Calculated properties

DFT-PBE predicts that an atomically thin sheet of Pb2SSe (uniaxial ε = +4% along the shortest lattice translation) has a calculated minimum direct band gap of 1.281 eV.
DFT-PBEsol gives trigonal Ge2Si in No. 156 (-2% [11-20] uniaxial strain) an average volume per atom of 21.6 Å³ per atom.
DFT-PBE gives Ga2PAs in Pmn21 (+0.8% uniaxial strain along [010]) a calculated minimum direct band gap of 1.119 eV. As measured, GaP0.5As0.5 (alloy, F-43m) has a smallest direct gap of 2.04 eV (polycrystal, 1e+17 carriers per cm³, 300 K, electroreflectance).
DFT-PBE gives tetragonal Ba2Ca3As2O2 in No. 139 (remark: doubtful: it includes the strain energy of another functional's geometry) an enthalpy of formation of -1.79 eV atom⁻¹.
PBE+D3(BJ) gives trigonal NbWS2Te2 in No. 156 (+2.4% [1-100] uniaxial strain) a mean lateral strain ε_lat of -0.453 %.
DFT (r2SCAN) gives Ba6SiGeO10 in I-42m (+0.5% biaxial strain in the (110) plane) a calculated minimum direct band gap of 3.880 eV.
DFT-PBEsol predicts that hexagonal zirconium nitride (ZrN) in No. 194 (+0.75% [11-20] uniaxial strain) has a density of states within about 0.2 eV of the Fermi energy of 0.256 states/eV per atom.
HSE06@PBE predicts that wurtzite gallium nitride in No. 186 has a calculated band gap E_g of 3.20 eV. In the lab, it shows a band gap of 3.45 eV (wurtzite, 298 K).
DFT-PBEsol gives InTe in Fm-3m (remark: without LO-TO splitting) a top zone-centre optical mode of 89 cm^-1.
DFT-PBEsol gives orthorhombic TiNbO4 in No. 31 a calculated band gap E_g of 0.00 eV.
WC gives HfZrN2 in P-6m2 (remark: doubtful) a mean Fermi velocity ⟨v_F⟩ of 4.692 10⁵ m/s.
DFT-PBEsol predicts that monoclinic ScGaO3 in No. 12 (uniaxial [100] strain of -3%, laterally clamped) has a hole effective mass m_h* harmonically averaged over directions of 1.226 m0, a strain-induced change in total energy of 7.638 meV atom⁻¹ and an axial stress under uniaxial loading (tensile positive) of -6.501 GPa.